First-principles data

We ran DFT (r2SCAN) on K2Pd(CN)4 [P21/c, no. 14] (remark: without LO-TO splitting) and found that its highest optical phonon frequency at Γ is 2213 cm^-1. When Ba2TaWO6 [Fm-3m, no. 225] is calculated with r2SCAN+U (remark: without LO-TO splitting), the highest optical phonon frequency at Γ is 789 cm^-1. When Mg6Se5S [C2/m, no. 12] is calculated with DFT (r2SCAN) (remark: without LO-TO splitting), the highest optical phonon frequency at Γ is 339 cm^-1. When PbPo [Fm-3m, no. 225] is calculated with r2SCAN+rVV10 (remark: without LO-TO splitting), the highest optical phonon frequency at Γ is 19 cm^-1. When Ca3Co(SeO3)4 [I41/a, no. 88] is calculated with r2SCAN+U (remark: without LO-TO splitting), the highest optical phonon frequency at Γ is 862 cm^-1. When ErAl3(BO3)4 [R32, no. 155] is calculated with DFT (r2SCAN) (remark: without LO-TO splitting), the highest optical phonon frequency at Γ is 1347 cm^-1. We ran DFT (r2SCAN) on BaSrYSbO6 [F-43m, no. 216] (remark: has imaginary modes; without LO-TO splitting) and found that its highest optical phonon frequency at Γ is 788 cm^-1. We ran r2SCAN+U on CaCrSi2O6 [C2/c] (remark: has imaginary modes; without LO-TO splitting) and found that its highest optical phonon frequency at Γ is 1054 cm^-1.